We ran r2SCAN on the Hf-Zn-Bi compound Hf₆ZnBi₂ [P-62m, No. 189] and found that its volume-normalised absorption cross-section of a small spherical particle in water over 400–700 nm is 13 μm²/μm³ and its volume-normalised absorption cross-section of a small spherical particle in water over 700–1350 nm is 4.4 μm²/μm³.
We ran r2SCAN on the Sr-Pt-Ga compound SrPt₅Ga₂ [Immm, No. 71] and found that its volume-normalised absorption cross-section of a small spherical particle in water over 400–700 nm is 14 μm²/μm³ and its volume-normalised absorption cross-section of a small spherical particle in water over 700–1350 nm is 5.1 μm²/μm³.
When Fe6IrSi [P4/mmm] is calculated with r2SCAN, the volume-normalised absorption cross-section of a small spherical particle in water over 400–700 nm is 15 μm²/μm³ and the volume-normalised absorption cross-section of a small spherical particle in water over 700–1350 nm is 4.3 μm²/μm³.
When the Zr-Au-Zn compound ZrAuZn₂ [F-43m, No. 216] is calculated with r2SCAN, the volume-normalised absorption cross-section of a small spherical particle in water over 400–700 nm is 13 μm²/μm³ and the volume-normalised absorption cross-section of a small spherical particle in water over 700–1350 nm is 5.1 μm²/μm³.
We ran r2SCAN on the strontium scandium sulfide SrSc₂S₃ [P-3m1, No. 164] and found that its volume-normalised absorption cross-section of a small spherical particle in water over 400–700 nm is 34 μm²/μm³ and its volume-normalised absorption cross-section of a small spherical particle in water over 700–1350 nm is 13 μm²/μm³.
We ran r2SCAN on RhInGa [Pnma] and found that its volume-normalised absorption cross-section of a small spherical particle in water over 400–700 nm is 14 μm²/μm³ and its volume-normalised absorption cross-section of a small spherical particle in water over 700–1350 nm is 6.3 μm²/μm³.
When Pd₆Ba₂BSb [R-3m, No. 166] is calculated with r2SCAN, the volume-normalised absorption cross-section of a small spherical particle in water over 400–700 nm is 23 μm²/μm³ and the volume-normalised absorption cross-section of a small spherical particle in water over 700–1350 nm is 8.7 μm²/μm³.
We ran r2SCAN on the Sr-Ca-Pt-Sn compound Sr₂CaPt₄Sn₃ [P-4m2, No. 115] and found that its volume-normalised absorption cross-section of a small spherical particle in water over 400–700 nm is 26 μm²/μm³ and its volume-normalised absorption cross-section of a small spherical particle in water over 700–1350 nm is 8.2 μm²/μm³.
When the yttrium nickel germanide Y₄Ni₃Ge₈ [Pmm2, No. 25] is calculated with r2SCAN, the volume-normalised absorption cross-section of a small spherical particle in water over 400–700 nm is 14 μm²/μm³ and the volume-normalised absorption cross-section of a small spherical particle in water over 700–1350 nm is 6.7 μm²/μm³.
When the Nb-Ni-Al compound Nb₆NiAl₂ [P-62m, No. 189] is calculated with r2SCAN, the volume-normalised absorption cross-section of a small spherical particle in water over 400–700 nm is 12 μm²/μm³ and the volume-normalised absorption cross-section of a small spherical particle in water over 700–1350 nm is 3.7 μm²/μm³.
We ran r2SCAN on the Ho-Cu-In compound HoCuIn [P-62m, No. 189] and found that its volume-normalised absorption cross-section of a small spherical particle in water over 400–700 nm is 17 μm²/μm³ and its volume-normalised absorption cross-section of a small spherical particle in water over 700–1350 nm is 4.9 μm²/μm³.
When Pd4CuAs2 [P4/mmm] is calculated with r2SCAN, the volume-normalised absorption cross-section of a small spherical particle in water over 400–700 nm is 19 μm²/μm³ and the volume-normalised absorption cross-section of a small spherical particle in water over 700–1350 nm is 6.0 μm²/μm³.
We ran r2SCAN on Hf₄SbAsP₂ [P-6m2, No. 187] and found that its volume-normalised absorption cross-section of a small spherical particle in water over 400–700 nm is 14 μm²/μm³ and its volume-normalised absorption cross-section of a small spherical particle in water over 700–1350 nm is 5.3 μm²/μm³.
When the thulium copper silicide TmCuSi [P6₃/mmc, No. 194] is calculated with r2SCAN, the volume-normalised absorption cross-section of a small spherical particle in water over 400–700 nm is 24 μm²/μm³ and the volume-normalised absorption cross-section of a small spherical particle in water over 700–1350 nm is 4.0 μm²/μm³.
When LaNi2 [P6/mmm] is calculated with r2SCAN, the volume-normalised absorption cross-section of a small spherical particle in water over 400–700 nm is 13 μm²/μm³ and the volume-normalised absorption cross-section of a small spherical particle in water over 700–1350 nm is 4.0 μm²/μm³.
When the Sc-Zr-Pd compound ScZrPd₃ [C2/m, No. 12] is calculated with r2SCAN, the volume-normalised absorption cross-section of a small spherical particle in water over 400–700 nm is 13 μm²/μm³ and the volume-normalised absorption cross-section of a small spherical particle in water over 700–1350 nm is 6.4 μm²/μm³.
We ran r2SCAN on the Sc-Au-Ga compound Sc₂AuGa₂ [P4/mbm, No. 127] and found that its volume-normalised absorption cross-section of a small spherical particle in water over 400–700 nm is 16 μm²/μm³ and its volume-normalised absorption cross-section of a small spherical particle in water over 700–1350 nm is 6.6 μm²/μm³.
We ran r2SCAN on the calcium gold germanide Ca₃Au₄Ge₄ [Immm, No. 71] and found that its volume-normalised absorption cross-section of a small spherical particle in water over 400–700 nm is 19 μm²/μm³ and its volume-normalised absorption cross-section of a small spherical particle in water over 700–1350 nm is 11 μm²/μm³.
When C₁₆H₆CuN₈ [P-1, No. 2] is calculated with r2SCAN+rVV10, the volume-normalised absorption cross-section of a small spherical particle in water over 400–700 nm is 3.0 μm²/μm³ and the volume-normalised absorption cross-section of a small spherical particle in water over 700–1350 nm is 3.7 μm²/μm³.
When the Sr-Rh-Ga compound Sr₄Rh₉Ga₅ [R-3m, No. 166] is calculated with r2SCAN, the volume-normalised absorption cross-section of a small spherical particle in water over 400–700 nm is 23 μm²/μm³ and the volume-normalised absorption cross-section of a small spherical particle in water over 700–1350 nm is 5.0 μm²/μm³.
When ZrCu5 [P6/mmm] is calculated with r2SCAN, the volume-normalised absorption cross-section of a small spherical particle in water over 400–700 nm is 18 μm²/μm³ and the volume-normalised absorption cross-section of a small spherical particle in water over 700–1350 nm is 4.4 μm²/μm³.
We ran r2SCAN on Pd3Au2Zn [Cmmm] and found that its volume-normalised absorption cross-section of a small spherical particle in water over 400–700 nm is 20 μm²/μm³ and its volume-normalised absorption cross-section of a small spherical particle in water over 700–1350 nm is 4.4 μm²/μm³.
We ran r2SCAN on the strontium nickel phosphide SrNi₂P₄ [I4/mmm, No. 139] and found that its volume-normalised absorption cross-section of a small spherical particle in water over 400–700 nm is 15 μm²/μm³ and its volume-normalised absorption cross-section of a small spherical particle in water over 700–1350 nm is 8.6 μm²/μm³.
When the Nb-Rh-Pd compound NbRhPd₂ [I4/mmm, No. 139] is calculated with r2SCAN, the volume-normalised absorption cross-section of a small spherical particle in water over 400–700 nm is 6.3 μm²/μm³ and the volume-normalised absorption cross-section of a small spherical particle in water over 700–1350 nm is 2.9 μm²/μm³.